Computed values

Al2 Cu1 (I4/mcm), Bi diffusing by the vacancy mechanism, substitutional on the Al site, paired with an Al vacancy, chemical potentials limited by the elemental phases or spontaneous vacancy formation, competing compounds neglected / PBEsol on r2SCAN geometries (remark: the same calculation in r2SCAN missed its lab check; an upper bound; diffusion in real samples may be far faster) / activation energy of diffusion with equilibrium vacancies, Cu-rich: 1.68 eV / activation energy of diffusion with equilibrium vacancies, Al-rich: 1.95 eV
wurtzite AlN, Al-site Li complexed with Al-site Ga, charge 0, spin 1, about Cs symmetry, nucleus: Al with 4 N at 1.86 to 1.89 Å, 1.89 Å from the atom with the most spin, mean of 2 alike / DD-PBE0 on HSE06 geometries / ∫(ρ↑ − ρ↓) dV over the atom's Voronoi cell: -0.002 electrons
the reaction Mo(PhEt)2(g) → Mo(s) + 2 PhEt(g), PhEt: ethylbenzene / optB88-vdW//rev-vdW-DF2 (remark: this method missed its lab check, putting depositions too far uphill) / ΔE_el for the reaction: -1.43 eV / ΔG at 200 °C with each gas at 1 bar: -2.40 eV / ΔG at 300 °C with each gas at 1 bar: -2.60 eV / ΔG at 400 °C with each gas at 1 bar: -2.80 eV
first transition state for cleavage of the Si–Ge bond in the SiGe cluster model Si(OH)3-GeH3 by NH2O⁻ in aqueous solution, 3 further explicit waters, etchant at 1 mol/L, associative path; at this point: Si-O forms / B3LYP-D4/C-PCM / d(Si–Ge) for the bond to the leaving group: 2.385 angstrom / unsigned wavenumber of the imaginary mode: 120 1/cm / Si-O distance (forming bond): 2.304 angstrom / angle between the forming bond and the leaving-group bond: 79 °
diamond cubic Si (Fd-3m), S on a lattice site complexed with Bi on a lattice site, charge 0, spin 1/2, about Cs symmetry, nucleus: Bi with 3 Si at 2.62 Å, part of the defect, 3.82 Å from the atom with the most spin / PBEsol on HSE06 geometries (remark: probably depends on the cell's size; rough, as it's sensitive to the k-mesh; the isotropic part lacks core polarization) / A_iso(²⁰⁹Bi): 456 MHz / b for ²⁰⁹Bi (A∥ = a + 2b): 0.59 MHz
amorphous HfO2 with 6.7 F per nm², surface Hf atom (bonded to 5 O and F, and to O of the adsorbate; 3.9 Å below the adsorbate-free surface's top heavy atom; one of 2 alike) beside adsorbed atomic O, coverage 0.84 per nm² / PBEsol ΔSCF on r2SCAN+rVV10 geometries (remark: its lab check passed, but had no case like this; one small patch, and a learned potential made the glass; the surface is metastable, as it has a lower form; a bond of the surface opens; less sure for a transition metal in a compound) / Hf 4f7/2 core-level shift with respect to the substrate line: 0.45 eV
bare NiAl(110), ordered monolayer of the carboxylic acid C11H5F17O2 (R-COOH → RCOO* + ½ H2, R = 1H,1H,2H,2H-perfluorodecyl), 3.46 molecules per nm², 2 per cell / r2SCAN+rVV10 on rev-vdW-DF2 geometries (remark: this kind of calculation missed its lab check; such changes were mostly too negative) / work function difference (coated minus uncoated): -0.03 eV
α-cristobalite SiO2(101) with 4.9 single silanols per nm², band of the antisymmetric C-H stretch of CH2 bonded to two C (2 modes per cell) at the reacting site after the step O-H* + SiMe3(NC4H8) → O-SiMe2(NC4H8)* + CH4, 1.6 nm² cell / rev-vdW-DF2 (remark: the product may have lower forms) / average bond length for the stretching mode: 1.100 angstrom
(2×2)-O_hcp/Ru(0001) at θ_O = 0.25, C atom (bonded to 4 C; one of 2 alike) of intact adsorbed 2,2,6,6-tetramethyl-3,5-heptanedione (enol), surface coverage 0.57 nm⁻² / RPBE ΔSCF on r2SCAN+rVV10 geometries (remark: its lab check passed, but had no case like this) / C 1s BE (vs. E_F, one-point calibration to experiment): 285.54 eV
shorted FeCAP made of (111)-oriented Pca21 Hf0.5Zr0.5O2 and Ru(0001) electrodes, 6 cation planes thick, ordered alloy, hcp Ru strained to fit the film, abrupt single-domain model, polarization counted from cubic fluorite, with Nb in place of the metal of the electrode's first plane at its top interface, at the bottom electrode / r2SCAN+rVV10 (remark: this method missed its lab check; includes any change in the interface's bonding) / change in electron barrier height on polarisation reversal (pointing away from the electrode minus towards it): -0.25 eV / effective screening length λ_eff: -0.031 angstrom
gaseous GaH3(AsH3), name: (arsine)trihydridogallium / binary-encounter-Bethe (BEB) theory on G0W0 levels//ωB97X-D3(BJ) (remark: this method missed its lab check) / peak total electron-impact ionisation cross-section: 9.85 Å²
amorphous In-Zn oxide (In:Zn = 1:1), O atom (neighbours In at 2.07 Å (which has 4 O), In at 2.08 Å (5 O), In at 2.14 Å (6 O), In at 2.43 Å (6 O); 2.52 Å from the defect) at an O vacancy holding two H (charge 0; as two H on metals; the missing O was bonded to 2 In and 2 Zn; nearest metals Zn at 2.0 Å, In at 2.1 Å, Zn at 2.5 Å, In at 2.7 Å and In at 3.4 Å) / r2SCAN (remark: not checked against measurements; a learned potential made the glass; the structure isn't a minimum in HSE06; with the core hole its sign may differ) / initial-state O 1s core-level binding energy shift relative to the O average in the defect-free film: -0.21 eV / defect-induced initial-state shift in the O 1s binding energy of the same atom: -0.72 eV
Mn replacing Mo at the (103)[010] STGB in C11b MoSi2, substitutional at the most open Mo site, one solute per 0.99 nm² / r2SCAN (remark: not checked against measurements) / impurity segregation energy with respect to a substitutional lattice site in bulk MoSi2 (negative if bound): -0.26 eV
sphalerite (ZnS), Zn-site As / G0W0 from r2SCAN + r2SCAN relaxation energies (remark: the host's gap may be too narrow; not converged with the cell's size; not checked against measurements) / trap level E_t − E_v (+1/+2): 0.52 eV / trap level E_t − E_v (0/+1): 2.26 eV / trap level E_t − E_v (−1/0): 3.00 eV
amorphous oxide of In and Zn in the atomic ratio 1:5, In atom (bonded to 5 O; 3.07 Å from the defect) at interstitial H (charge -1; as H on metal; nearest metals Zn at 1.6 Å, Zn at 1.7 Å, Zn at 2.4 Å, Zn at 2.5 Å and In at 3.1 Å) / HSE06 on r2SCAN geometries (remark: such values missed their lab check, which had only other elements; a learned potential made the glass; usually not the lowest form at this charge; the sign means little, as η is near 1) / indium-115 quadrupolar coupling C_Q: -116 MHz
chlorine-on-oxygen substitutional defect in In2O3 (amorphous), mean over 3 sites with 4 In around the defect's anion, Fermi level at the conduction band minimum, against ½Cl2 and ½O2 / HSE06 (remark: a learned potential made the glass; not checked against measurements; some sites trap no further electrons) / charged-state formation energy (q = +1): 1.50 eV
reaction of the F⁻ anion with Si(OH)2F–OSi(OH)3 (model compound for SiO2) that cleaves the Si–O linkage in water, microsolvated with 1 extra H2O, 1 mol·L⁻¹ etchant, associative (via adduct) / DLPNO-CCSD(T)/CBS//B3LYP-D4 plus ωB97M-V/SMD solvation (remark: this method missed its lab check; with so few waters the barrier may be far off) / ΔG‡ at 25 °C (maximum rise in G from the reactants or any prior minimum): 65.6 kJ/mol / base-10 logarithm of the per-bond Eyring rate in s⁻¹ at 25 °C and an etchant concentration of 1 mol L⁻¹: 1.3
4H-SiC (P63mc), C-on-Si antisite defect complexed with Si-site B, 4H polytype, charge 0, spin 1/2, on the quasi-cubic site of Si and the quasi-cubic site of Si, about C1 symmetry, nucleus: Si with 4 C at 1.87 to 1.90 Å, 1.9 Å from the atom with the most spin / DD-PBE0 on HSE06 geometries / ∫(ρ↑ − ρ↓) dV over the atom's Voronoi cell: 0.007 electrons
Si0.5Ge0.5(100)-(2×1) with its dimer atoms each bearing one Cl, etch step H(g) → H (on its neighbour Si), with the surface's Si-Si parted (the first reaction of H• near the Si-Si back bond of (*GeCl)(*Si)2SiCl), near the site: one Si atom starts bonded to Si at 2.36, Si at 2.36, Si at 2.39, Ge at 2.41 Å, 1.22 nm² cell / r2SCAN+rVV10 (remark: this method missed its lab check on barriers; another bond may react more easily; one random arrangement of the alloy; semilocal DFT tends to lower or remove radicals' barriers; the saddle may be that of another motion) / E(TS) − E(adsorbed state): 0.01 eV / TS energy relative to separated reactants: -0.06 eV / reverse barrier: 0.98 eV / effective barrier, defined as the largest rise from any state to a later state: 0.01 eV
scission of surface-bound SiH3N(CH3)2 into surface-bound N(CH3)2 and SiH3 on the Si/Ti termination of Ti5Si3(0001) / rev-vdW-DF2 (remark: not checked against measurements; the program warned about an electronic state) / ΔE_r (each adsorbed species calculated separately): -0.50 eV
gas-phase dissociative electron attachment e⁻ + BBr3(NHMe2) → BBr2(NHMe2) + Br⁻ / ωB97M-V//ωB97X-D3(BJ) (remark: not checked against measurements) / thermochemical reaction threshold ΔE(0 K): 0.94 eV
intermediate of the gas-phase oxidative addition Rh(Me-amd)(CO) + H2S → RhH(Me-amd)(SH)(CO), singlet, with both the old and the new bonds; Me-amd: N,N'-dimethylacetamidinate / ωB97X-D3(BJ) / molar entropy at 298 K and 1 bar referenced to the isolated reactants: -157.9 J/(mol K) / Hirshfeld group charge Q of the atoms originating from the first reactant: 0.00 e
Ge–N bond breaking by OH⁻(aq) in the GeF3-NHGe(OH)3 cluster model of an oxidized Ge nitride surface, with 3 extra explicit water molecules and 1 M etchant, via an associative route / LC-ωPBE-D3(BJ)/SMD//B3LYP-D4 (remark: this method missed its lab check; the change with temperature is unreliable) / base-10 logarithm of the per-bond Eyring rate in s⁻¹ at 80 °C and an etchant concentration of 1 mol L⁻¹: 6.4
(Sr, Zr) co-substituted perovskite BaTiO3 (1 Sr on Ba sites and 1 Zr on Ti sites per 8 formula units), monodomain at 0 K and constant strain, one unstressed quasi-random configuration, SG R3m, pseudocubic lattice parameters a ≤ b ≤ c / PBEsol (remark: the same calculation in r2SCAN+rVV10 missed its lab check; the cell is polar, so this may be a frozen ferroelectric's response) / secant permittivity along c between ±1 MV/cm: 50.6 / field-induced polarisation along c at 1 MV/cm, stiffer sense: 3.78 μC/cm² / energy storage density at 1 MV/cm in the stiffer direction along the c axis: 1.83 J/cm³ / induced polarization P_ind at E = 1 MV/cm (along c, softer polarity): 5.00 μC/cm² / electrostatic energy density stored under a field of 1 MV/cm applied in the softer sense of the c axis: 2.69 J/cm³
phosphorus substituting for silicon with added hydrogen close to the interface between Si3N4 and Si(001), Si side of interface 1, d = 1.2 Å / r2SCAN (remark: one site in one model; this method missed its lab check) / Si-H bond length, charge state 0: 1.485 angstrom / harmonic Si-H stretch frequency at charge 0: 2212 1/cm / anharmonic Si-H stretch LVM frequency, charge state 0: 2149 1/cm / harmonic Si–deuterium stretch wavenumber, q = 0: 1592 1/cm / anharmonic Si-deuterium stretching vibrational frequency in the 0 charge state: 1559 1/cm
B2 Zr1 (P6/mmm), Li diffusing by the vacancy mechanism, substituting for Zr, as a complex with a vacant Zr site / optB86b-vdW on r2SCAN geometries (remark: not checked against measurements; may not be converged with the cell's size; a lower, disordered structure isn't counted) / binding energy of the solute–vacancy pair (positive values mean binding): -0.47 eV
wurtzite GaN alloyed with Ca and Hf at 8.33% and 8.33% of the cation sites, respectively, film orientation (0001), biaxial strain -2%, one Ga40Ca4Hf4N48 SQS, switching path: uniform, via layered hexagonal / r2SCAN (remark: not checked against measurements) / ferroelectric switching energy barrier: 531.4 meV per formula unit / energy of the polarization-reversed state with respect to the starting state, for a fixed dopant arrangement: 14.1 meV per formula unit / half the switched polarization along c: 131.8 μC/cm²
an extra Rh atom in amorphous ZrO2, charge +1, Fermi level at mid-gap, mean over cells' lowest sites / DD-PBE0 on r2SCAN geometries (remark: not checked against measurements; a learned potential made the glass) / solution energy referenced to the isolated Rh atom: -3.45 eV
cristobalite-like GeSe2 (I-42d), Ge-site Ba, under the most favourable growth conditions for the dopant, Δμ_Ba = -5.19 eV and Δμ_Ge = -0.9 eV relative to the elemental phases / r2SCAN+rVV10 with HSE06 band edges (remark: not converged with the cell's size; an unsure finite-size correction; not checked against measurements) / energy of formation for net charge +4 with the electron chemical potential at the VBM: 2.06 eV / energy of formation for net charge +3 with the electron chemical potential at the VBM: 1.93 eV
a-InGaZnO (In:Ga:Zn = 3:1:1), In atom (bonded to 4 O; 3.68 Å from the defect) at an O vacancy (charge 0; the missing O was bonded to 2 In and 2 Zn; nearest metals Zn at 1.4 Å, Zn at 1.5 Å, In at 2.4 Å, In at 2.6 Å and Zn at 3.6 Å) / r2SCAN (remark: such values missed their lab check, which had only other elements; a learned potential made the glass) / indium-115 quadrupolar coupling C_Q: -120 MHz / EFG asymmetry parameter η: 0.71
wurtzite GaN (P63mc), Si on N's site, neutral, 1 unpaired electron, 1e20 defects/cm³, 300 K, relaxation-time approximation / HSE06 (partly with r2SCAN force constants) + T-matrix and Boltzmann transport (remark: the same calculation in r2SCAN missed its lab check; leaves out scattering by the defect's spin or reorientation; the change in the bonds probably reaches beyond the atoms calculated; from a small supercell, whose images affect the defect strongly) / 50% accumulation frequency of the lattice thermal conductivity: 2.6 THz / MFP below which phonons contribute 50% of the lattice thermal conductivity: 140 nm
reaction Ru(Me-amd)2(CO)2* → Ru(Me-amd)(CO)2* + Me-amd* on Al/Ru-terminated RuAl(110), Me-amd: N,N'-dimethylacetamidinate / harmonic transition-state theory on r2SCAN+rVV10//rev-vdW-DF2 (remark: the same calculation in rev-vdW-DF2 missed its lab check on barriers; the slab's lower magnetic state isn't used) / lg(k_fwd/s⁻¹) at 200 °C: 5.8 / lg(k_fwd/s⁻¹) at 300 °C: 7.2 / lg(k_fwd/s⁻¹) at 400 °C: 8.1 / log10(k_rev/s⁻¹) at 300 °C, per site at unit coverages: -0.7 / log10 of the reaction probability per gas-surface collision at 300 °C: 0.0